Computed values

compound; symmetry; case; method; remark; result
tantalum niobium carbide (TaNbC2); C2/m, No. 12; (010) surface, d_slab = 4.7 Å; DFT-PBE; doubtful: it includes the strain energy of another functional's geometry; specific surface energy 3.32 J/m²
phenacite-type germanium(IV) nitride; -; C_N (site 1 of 2), 1 out of 16; DFT (LDA); doubtful: it includes the strain energy of another functional's geometry; substitutional energy 3.46 eV
PtSeTe; P-3m1, No. 164; (10-10) surface, d_slab = 17.0 Å; PW91; doubtful: it includes the strain energy of another functional's geometry; specific surface energy 0.55 J/m²
Co2Cu; P-3m1; Fe substituting for Co (site 1 of 4), 4.17% Fe; DFT-PBEsol; -; "length of lattice vector a 2.463 Å; cell length c 24.47 Å; ⟨d_NN⟩ (dopant site, 12-fold coordination) 2.497 Å; ΔV_atom/V_atom 0.229 %"
SrRuO3; Imma; F substituting for O (5-fold site), 1 in 18; DFT-PBEsol; -; substitutional energy -0.59 eV
barium hafnium titanium oxide (Ba3HfTi2O9); Pmm2, No. 25; Pb_Ba (site 1 of 2), 1 out of 6; vdW-DF; doubtful: it includes the strain energy of another functional's geometry; substitutional energy 4.46 eV
Al2Ga2SbAs3; Fmm2, No. 42; -; PET-OMAD-S (machine-learned potential); -; formation energy from the elements -0.29 eV/atom
AlGaAsSb; R3m, No. 160; (11-20) surface, d_slab = 4.2 Å; PET-OMAD-S (machine-learned potential); -; specific surface energy 0.50 J/m²